DFT results

Task: estimate the r²SCAN+rVV10 result for the reaction N-H* + MoO2(acac)2 → N-MoO(OH)(acac)2* (MoO2(acac)2 = bis(acetylacetonato)dioxomolybdenum) on AlN(0001), with NH2 on three in four of the top Al atoms and NH3 on the rest (1.00 nm² cell) (remark: this method missed its lab check on barriers; a higher saddle may lie on the way; crowded by its periodic images; other bonds change too; the polar slab has an unscreened field).
Answer: Ea from the adsorbed state 1.24 eV and saddle-point energy relative to the isolated reactants 0.21 eV

Q: What does r²SCAN-D4/SMD//B3LYP-D4 with 12 explicit outer waters give for the aqueous half-reaction [Sn(OH)3(H2O)3]⁺ + 2 H⁺ + 2 e⁻ ⇌ [Sn(OH)(H2O)3]⁺ + 2 H2O (remark: the method's mean absolute error on like measurements is 0.30 V; a structure keeps a stray imaginary mode)?
A: The E⁰ vs. standard hydrogen electrode is 0.04 V.

Task: estimate the r²SCAN+rVV10 result for a free-standing (101) slab of polar orthorhombic (Pca21) ZrO2 with 8 cation layers (polar axis c, with 1 × (O replaced by N on the positive face and O replaced by F on the negative face) per 37 Å² cell) (remark: the same calculation in HSE06 missed its lab check; the k-mesh can miss a band edge).
Answer: bulk-referenced ionization potential of the positively polarized surface 6.49 eV and depth of the bulk valence band maximum below the vacuum level of the negative polar face 7.41 eV

Task: estimate the transition-state theory on rev-vdW-DF2//r²SCAN+rVV10 result for the reaction Mo(NtBu)2(NMe2)2 → Mo(NtBu)(NMe2)2* + NtBu* (Mo(NtBu)2(NMe2)2 = bis(tert-butylimido)bis(dimethylamido)molybdenum) at a full inhibitor layer of 3-hexyne (bound by hexyne → C6H9* + ½ H2; 3.4 per nm²), less one molecule per cell, on clean tungsten (110) surface (1.48 nm² cell, gas at 10 Pa) (remark: not checked against measurements; from a constrained structure, not a true saddle; with estimated vibrations).
Answer: log10 of the forward rate constant from the adsorbed state (s⁻¹) at 250 °C -38.7

Q: What does hybrid DFT (HSE06) give for a substitutional B impurity at the Ga site adjacent to a Ga vacancy in wurtzite gallium(III) nitride (charge -2, spin 1/2, about C1 symmetry)?
A: The N↑ − N↓ summed over all B atoms is -0.01 electrons, the N↑ − N↓ summed over all Ga atoms is 0.00 electrons and the N↑ − N↓ summed over all N atoms is 1.02 electrons.

Task: estimate the r²SCAN+rVV10//rev-vdW-DF2 result for the surface reaction Rh(CH2CHCH2)2(ads) + H(ads) → Rh(CH2CHCH2)(ads) + CH3CHCH2(ads) on Rh(211) (remark: this method puts whole depositions too far uphill; the slab's lower magnetic state isn't used).
Answer: reaction energy at infinite separation of the adsorbed species -0.04 eV

Task: estimate the ωB97M-V//ωB97X-D3(BJ) result for Nb–F bond scission on electron attachment to gas-phase NbF giving Nb⁻ and neutral F (remark: not checked against measurements; an atom's spin-orbit lowering may be too small).
Answer: thermodynamic threshold energy at 0 K 5.18 eV

Q: What does ωB97X-D3(BJ) give for gaseous Bi(SiH3) (name: (silyl)bismuth)?
A: The d(Bi–Si) is 2.601 Å.

Q: What does TASK give for O interstitial near the amorphous Al2O3/amorphous InGa3Zn2O8 interface (1.6 Å into the amorphous InGa3Zn2O8 from interface 2, bonded to 1 O at charge +2, bonded to 2 Ga + 1 Zn at charge -2) (remark: one site in one model; a metastable level in HSE06; the glass itself may hold the carrier; includes a wider rearrangement of the stack; the same calculation in HSE06 missed its lab check)?
A: The (-1/-2) charge transition level above the VBM of amorphous InGa3Zn2O8 is 0.50 eV.

Task: estimate the HSE06 on r²SCAN geometries result for a Ga atom (with a share of the trapped electrons; neighbours O at 1.84, 1.88 and 1.89 Å; nearest metal In at 2.63 Å; 2.2 Å from the defect) at an O vacancy holding one H (charge -1; as H on metal; the missing O was bonded to 1 In and 3 Ga; nearest metals Ga at 2.0 Å, Ga at 2.2 Å, Ga at 2.5 Å, In at 2.5 Å and In at 2.9 Å) in amorphous InGaZnO4 (remark: such values missed their lab check; a learned potential made the glass; metals trap two of the electrons, and in HSE06 such forms are almost never as stable as charge +1).
Answer: ⁷¹Ga quadrupolar coupling constant C_Q -14.5 MHz and ηQ 0.35

Task: estimate the LAK ΔSCF on r²SCAN geometries result for a Zn atom (neighbours O at 1.89, 1.95 and 2.05 Å; H at 1.67 Å; nearest metal In at 2.91 Å; 1.67 Å from the defect) at interstitial H (charge -1; as H on metal; nearest metals Zn at 1.7 Å, Zn at 1.8 Å, In at 2.6 Å, In at 2.9 Å and Ga at 3.0 Å) in amorphous phase of In-Ga-Zn-O with 5:1:6 cation stoichiometry (remark: not checked against measurements; a learned potential made the glass; usually not the lowest form at this charge; without the cell's charged background, about 0.2 eV higher per unit of positive charge).
Answer: XPS chemical shift ΔEb of the Zn 2p level relative to its mean in the defect-free film 0.04 eV

Task: estimate the r²SCAN+rVV10 result for AlN in the wurtzite structure with 12.5% Mg and 12.5% Zr cation substitution and sequential dopant filling of adjacent basal planes (stress-free, Al36Mg6Zr6N48 cell, single domain) (remark: this method missed its lab check).
Answer: piezoelectric tensor component d33 6.0 pm/V, piezoelectric tensor component d31 -2.5 pm/V, piezoelectric tensor component d15 -6.6 pm/V and d33,f (clamped film, along c) 4.18 pm/V

Q: What does DD-PBE0 on HSE06 geometries give for a substitutional B impurity at the Si site adjacent to a Si vacancy in zinc blende Si0.5Ge0.5 (an ordered alloy, charge -1, spin 1, about Cs symmetry, nucleus: Ge with 3 Si at 2.42 Å, with the most spin) (remark: the isotropic part lacks core polarization)?
A: The isotropic hyperfine coupling A_iso of the ⁷³Ge nucleus is -96.7 MHz and the anisotropic ⁷³Ge hyperfine coupling constant b (A∥ = a + 2b) is -6.27 MHz.

Task: estimate the DFT-PBEsol result for wurtzite-type Al0.75Sc0.25N with gadolinium substituted on 12.5% of the cation sites (stress-free, one quasi-random Al30Sc12Gd6N48 cell, single domain) (remark: not checked against measurements).
Answer: elastic stiffness coefficient c11 (Voigt notation) 257 GPa, elastic stiffness coefficient c12 (Voigt notation) 141 GPa, elastic stiffness coefficient c13 (Voigt notation) 124 GPa, elastic stiffness coefficient c33 (Voigt notation) 189 GPa and elastic stiffness coefficient c44 (Voigt notation) 86 GPa

Task: estimate the B3LYP-D4/C-PCM result for the first transition state in the aqueous cleavage of the Ge-O bond of Ge(OH)F2-OGe(OH)3 (a cluster model of GeO2) by water (3 further explicit waters, in pure water, associative path; at this point: Ge-O forms).
Answer: r(Ge–O_leaving) 1.738 Å, magnitude of the imaginary wavenumber 54 cm-1, d(Ge–O) of the forming bond 3.072 Å and angle θ between the incipient bond and the bond to the leaving group (LG) 83 deg

Task: estimate the r²SCAN+rVV10 result for the reaction O(surface) + 2 HF(g) → 2 F(surface) + H2O(g) on amorphous HfO2 with F (rearranged, 5.0 O replaced per nm², 2 F added per O removed) (1.20 nm² cell) (remark: not checked against measurements; a rebuilt layer, which a real surface needn't reach; one patch of a glass that a learned potential made).
Answer: mean energy change of the reaction on going from zero to this coverage -1.58 eV and coverage-averaged reaction energy, 3.3 nm⁻² → this coverage -1.35 eV

Task: estimate the ωB97M-V/SMD//B3LYP-D4 with 12 explicit outer waters result for the binding of NO3⁻ to [Au(H2O)2]⁺ in water to form [Au(NO3)(H2O)] and H2O (ligand, in any protonation state: nitrate) (remark: this method missed its lab check; the method's mean absolute error on like measurements is 1.8 log units).
Answer: base-10 logarithm of the binding constant K at 25 °C -0.1 and standard Gibbs free energy of reaction at 25 °C 0.3 kJ mol⁻¹

Q: What does rev-vdW-DF2//r²SCAN+rVV10 give for (2,4-dimethylpentadienyl)(ethylcyclopentadienyl)ruthenium adsorbed on a full inhibitor layer of ethanol (bound by EtOH → C2H5O* + ½ H2; 6.7 per nm²) on bare (100) face of TiN (1.78 nm² cell) (remark: not checked against measurements)?
A: The molecular E_ads, negative for exothermic adsorption is -0.48 eV.

Q: What does r²SCAN+rVV10//rev-vdW-DF2 give for NH2 adlayer on the Al/Ir-terminated IrAl(110) surface (1.02 nm² cell) (remark: not checked against measurements; the surface itself rearranges)?
A: The average formation energy per adsorbate at a coverage of 11.7 nm⁻², relative to gas-phase NH3 and H2 is -0.18 eV, the average formation energy per adsorbate at a coverage of 13.7 nm⁻², relative to gas-phase NH3 and H2 is -0.01 eV and the average formation energy per adsorbate at a coverage of 15.6 nm⁻², relative to gas-phase NH3 and H2 is 0.11 eV.

Q: What does RPBE give for the Ru(10-10) surface vacancy (hcp phase) (in a larger cell of 165 sites, ideal cut, lowest-energy termination) (remark: not checked against measurements)?
A: The formation energy with respect to the bulk is 0.93 eV.

Task: estimate the DFT (r2SCAN) result for Ni at the Σ9 (221)[1-10] symmetric tilt grain boundary in fcc Cu (substituting on the most open Cu site, one solute atom per 0.77 nm²) (remark: this method missed its lab check).
Answer: solute segregation energy, referenced to a substitutional site in bulk Cu (negative values favour segregation) 0.09 eV

Task: estimate the transition-state theory on r²SCAN+rVV10 result for the reaction Si-N + H2O → Si-OH + H-N of one molecule with one Si-N bond in amorphous Si4O5N2 (at one 1.84 Å bond picked for a low transition state and for a low product, with the attacked Si bonded to 3 O and 1 N, and the leaving N to 3 Si at angles of 110° and 142° to the bond) (remark: not checked against measurements; a learned potential made the glass; rough, as the saddle's unstable mode wasn't resolved; no tunnelling or back reaction).
Answer: decadic logarithm of the kinetic prefactor in s⁻¹ with the zero-point vibrational term at 900 °C 13.0

Q: What does r²SCAN+rVV10 give for the reaction TiCl4 → TiCl3* + Cl* on amorphous TiO2 with 4.1 OH/nm² (1.46 nm² cell) (remark: one patch of a glass that a learned potential made)?
A: The Ti–O bond length of the newly formed bond in the product is 1.88 Å and the Cl–Ti bond length of the newly formed bond in the product is 2.28 Å.

Q: What does r²SCAN+rVV10 give for the reaction [C2H3O2]* + Ru(tmm)(CO)3 → [C2H3O2]Ru(tmm)(CO)2* + CO (Ru(tmm)(CO)3 = tricarbonyl(trimethylenemethane)ruthenium) at a full inhibitor layer of acetic acid (bound by AcOH + NH2* → C2H3O2* + NH3; 4.3 per nm²), less one molecule per cell, on amorphous Si3N4, surface groups: 4.3 NH2/nm² + 4.3 NH/nm² (1.16 nm² cell) (remark: not checked against measurements; an unconfirmed saddle; its edge-sharing tetrahedra may be unusually reactive; one patch of a glass that a learned potential made; the slab has a lower form)?
A: The saddle-point energy relative to the isolated reactants is 1.07 eV and the Ea from the adsorbed state is 1.77 eV.

Q: What does r²SCAN+rVV10 give for the band of the rock of CH3 bonded to C (mixed with the C-C stretch of CH3 bonded to C; the highest in wavenumber of 4 such; 4 modes per cell) at the reacting site after the step Hf(NEtMe)4 → Hf(NEtMe)3* + NEtMe* on bare α-quartz SiO2(0001), closed by siloxane bridges (1.4 nm² cell) (remark: such values missed their lab check in r2SCAN+rVV10; the product may have lower forms)?
A: The harmonic frequency ω of the band's lowest-frequency mode is 1067 cm-1 and the highest harmonic frequency in the band is 1099 cm-1.

Q: What does r²SCAN+rVV10 give for wurtzite AlN with Ca on 16.7% of the cation sites and Si on 16.7% of the cation sites ((0001) film at 0% biaxial strain, one quasi-random Al32Ca8Si8N48 cell) (remark: this method missed its lab check)?
A: The thickness coupling coefficient kt² is 3.6 %.

Task: estimate the rev-vdW-DF2 result for the TS for N penetration into the Al/Ni-terminated NiAl(110) surface (1.4 N atoms/nm², between its most stable site up to 2.15 Å deep and that 2.15 to 4.3 Å deep).
Answer: N local-mode frequency, lower of two normal to the migration path, host frozen 546 cm-1 and higher frequency of the two N modes orthogonal to the reaction coordinate in a rigid host 649 cm-1

Task: estimate the LAK on r²SCAN geometries result for a Ga atom (bonded to 4 O; 3.14 Å from the defect) at an O vacancy holding one H (charge +1; as H on metal; the missing O was bonded to 3 Ga; nearest metals Ga at 1.8 Å, Ga at 2.3 Å, Ga at 2.8 Å, Ga at 3.0 Å and Ga at 3.1 Å) in amorphous phase of In-Ga-Zn-O with 1:4:1 cation stoichiometry (remark: such values missed their lab check; a learned potential made the glass).
Answer: ⁷¹Ga quadrupolar coupling constant C_Q 26.0 MHz

Q: What does rev-vdW-DF2 give for the reaction Ir(CH2CHCH2)(CO)2* → Ir(CH2CHCH2)(CO)* + CO* on Ir(211)?
A: The stretched Ir-C bond length in the TS geometry (bond breaking) is 2.28 Å, the magnitude of the TS imaginary frequency with the slab atoms held fixed is 155 cm-1, the total net Bader charge of the adsorbed species in the TS geometry is -0.18 e and the ΔZPE‡ (forward) is -0.02 eV.

Q: What does HISS give for Al2O3/Al0.25Ga0.75N(0001) interface with a nearby oxygen vacancy (3.9 Å into the amorphous Al2O3 from interface 2, the N face, (000-1), of Al0.25Ga0.75N against Al2O3, at a site bonded to 4 Al) (remark: one site in one model; a metastable level in HSE06; the glass itself may hold the carrier; the same calculation in HSE06 missed its lab check)?
A: The thermodynamic charge transition level ε(+1/0) referenced to the Al0.25Ga0.75N valence band maximum is 3.95 eV.

Q: What does ωB97M-V//ωB97X-D3(BJ) give for gaseous CuCp(py) (name: (cyclopentadienyl)(pyridine)copper)?
A: The C(2p) character of the attached electron's orbital at the anion's equilibrium geometry is 69 %, the N(2p) character of the attached electron's orbital at the anion's equilibrium geometry is 26 % and the r.m.s. radius of the attached electron's orbital in the geometry-optimised anion is 2.1 Å.

Task: estimate the HSE06-D3(BJ) on r²SCAN+rVV10 geometries result for a 5-layer stack of BN in Ab Ba Ac Cb Bc stacking (sites lettered from the bottom, anions in capitals) (remark: not checked against measurements).
Answer: dipole potential step (upper vacuum relative to lower vacuum) 236.5 mV and out-of-plane 2D polarisation (positive upwards) 2.094 pC/m